formula, space group, case, method, remark, result
beta-Ga2O3, "C2/m, #12", "pair made of a N atom occupying an O lattice site and a Ge atom occupying a Ga lattice site, charge 0, at a 4-fold site of Ga and a 4-fold site of O, Cs symmetry, local vibrational mode: the only one, mainly a stretch of Ge-N", DFT-r2SCAN, -, share of the mode's kinetic energy (on the defect's N) 0.80; share of the mode's kinetic energy (on a nearby O) 0.06; share of the mode's kinetic energy (on a Ge 1.79 Å from the defect's N) 0.05
zinc-blende ZnSe, F-43m, "interstitial H, charge -1, C2v symmetry, local vibrational mode: the 3rd highest of 3, a bend or wag of H across its bonds to Zn and Zn", DFT-r2SCAN, the structure may be metastable in r2SCAN, share of the mode's kinetic energy (on the defect's H) 0.99; angle of the motion from a ⟨110⟩ direction (for the defect's H) 0 degrees
ZrSiO4, I41/amd, "Al on Si's site next to interstitial H, charge 0, C1 symmetry, local vibrational mode: the highest of 4, mainly a stretch of O-H", DFT-r2SCAN, -, share of the mode's kinetic energy (on the defect's H) 0.94; share of the mode's kinetic energy (on an O 0.98 Å from the defect's H) 0.06; angle of the motion from the c axis (for the defect's H) 86 degrees
C, Fd-3m, "interstitial C next to interstitial C, charge 0, C1 symmetry, local vibrational mode: the 5th highest of 5 found about its light atoms, mostly of atoms other than the defect's C and C", DFT-r2SCAN, "the defect has a further local mode, which wasn't calculated", "share of the mode's kinetic energy (on a nearby C, the 3rd highest in share of 3 such) 0.07"